thortveitite-type Sc2Ge2O7 (C2/m), V substituting for Ge, 1 in 6 | r2SCAN+rVV10 | total spin magnetic moment of the cell 1 Bohr magnetons | largest atomic spin magnetic moment 0.772 Bohr magnetons
thallium rhenium chloride (Tl2ReCl6) (Fm-3m), (111)-oriented surface, film thickness 16.9 Å | DFT-HSE06 (remark: not the ground state) | E_vac − E_CBM 4.14 eV
In2Al3PSb4 (Imm2) | DD-RSH-CAM | computed largest spacing between adjacent energy levels near the Fermi level 0.914 eV | computed E_LUMO − E_HOMO 0.914 eV
copper titanium telluride (CuTi2Te4) (I41/amd), Sn_Ti defect, 1 in every 8 substituted | PBEsol+DMFT | largest local d moment surviving at long times in the paramagnet 0.372 Bohr magnetons | max. d-shell μ_inst 1.600 Bohr magnetons
scandium silver carbide (Sc2Ag2C) (R-3m), (11-20)-oriented surface, film thickness 9.7 Å | DFT-PBEsol | density of states within about 0.2 eV of the Fermi energy 0.521 states/eV per atom
sodium cadmium arsenide (NaCd4As3) (R-3m), (11-20)-oriented surface, film thickness 11.1 Å | DFT-r2SCAN | E_vac − E_VBM 4.60 eV
W2Mo2STe7 (P1), Bi_Te defect (site 6 of 7), 1 in every 14 substituted | MGGAC (remark: doubtful: the moment doesn't fit the electron count, so bands are partly filled on this k-mesh) | total spin magnetic moment of the cell 0.770 Bohr magnetons | largest atomic spin magnetic moment 0.172 Bohr magnetons
Fe-Ir-Rh compound Fe2IrRh6 (C2/m), (001)-oriented surface, film thickness 19.3 Å | EV93 | vacuum work function 4.33 eV
W-Cr-Fe-Al compound WCrFeAl (F-43m), Fe_Cr^× defect, relative to the pure elements, supercell of 32 atoms | OFR2 (remark: doubtful: it includes the strain energy of another functional's geometry) | formation enthalpy -0.84 eV
Ga3Al2P4Sb (R3m), (11-20) surface, 7.9 Å film | DFT (LDA) | E_vac − E_VBM 5.28 eV
Cr-Co compound CrCo5 (Cm), (010)-oriented surface, film thickness 3.7 Å | DFT-PBEsol (remark: doubtful) | computed band gap 0.00 eV
zirconium titanium nitride (Zr2TiN) (Immm), (100)-oriented surface, film thickness 4.9 Å | r2SCAN+SOC | density of states within about 0.2 eV of the Fermi energy 0.762 states/eV per atom
cadmium gallium oxide (CdGa4O7) (C2/c) | DFT-HSE06 (remark: doubtful: it includes the strain energy of another functional's geometry) | E_form -1.86 eV atom⁻¹
Ni-Au-Cu compound NiAu4Cu2 (I4/mmm) | DFT-PBEsol | density of states within about 0.4 eV of the Fermi energy 0.474 states/eV per atom
ordered Rb2Se0.5Te0.5 (R-3m) | DFT-r2SCAN | elastic constant C44 6.34 GPa | Poisson's ratio from the Hill-averaged bulk and shear moduli 0.315 | longitudinal sound speed in the polycrystalline material 2.608 km s⁻¹ | polycrystalline transverse sound velocity 1.356 km s⁻¹ | Debye temperature derived from elastic moduli 124.5 K
Fe3Pt (Pm-3n), neutral Fe-on-Pt antisite, 32-atom cell | BLYP | density of states within about 0.4 eV of the Fermi energy 0.752 states/eV per atom | spin polarisation in the vicinity of the Fermi level -55.97 % | total spin magnetic moment of the cell 71.44 Bohr magnetons | largest atomic spin magnetic moment 2.785 Bohr magnetons
CdZn3S4 (P-4m2), As substituting for S (next to 2 Cd and 2 Zn), 25% As | DFT-r2SCAN | c-axis length 11.82 Å | average distance from the dopant site to its 4 nearest neighbors 2.554 Å | relative change in volume per atom 2.348 %
K2HF (10-10) surface (R-3m), film thickness 6.7 Å | r2SCAN+D4 | E_vac − E_VBM 2.90 eV
Rb2SrSe2O8 (R-3m) | MACE-MPA-0 (machine-learned potential) | elastic constant C44 16.24 GPa | Poisson's ratio from the Hill-averaged bulk and shear moduli 0.361 | longitudinal sound speed in the polycrystalline material 3.304 km s⁻¹ | polycrystalline transverse sound velocity 1.543 km s⁻¹ | Debye temperature derived from elastic moduli 200.1 K
Ge8S3Te5 (Cm), neutral S-on-Ge antisite (site 3 of 5), 32-atom cell | r2SCAN0 (remark: doubtful) | computed largest spacing between adjacent energy levels near the Fermi level 1.159 eV | computed E_LUMO − E_HOMO 1.159 eV
copper indium titanium selenide (Cu3InTiSe4) (P-43m) | rMS-RPBEl | E_form -0.36 eV atom⁻¹
Mg4Zr5 (I4/mmm), neutral Zr vacancy (next to 6 Mg and 6 Zr), 27-atom cell | r2SCAN+rVV10+SOC (remark: doubtful: the average over energy may be far from the value at the Fermi level itself, and can even change the other way) | density of states within about 0.4 eV of the Fermi energy 0.960 states/eV per atom
Al4N2AsP (Cc) | SevenNet-l3i5 (machine-learned potential) | V/N 15.0 Å³ per atom
Co-Pt compound Co3Pt (I4/mmm), (100)-oriented surface, film thickness 3.6 Å | DFT-HSE06 (remark: doubtful: the cells may be in different spin or electronic states, so their differences needn't come from the stated change) | total magnetic moment per atom 1.64 Bohr magnetons per atom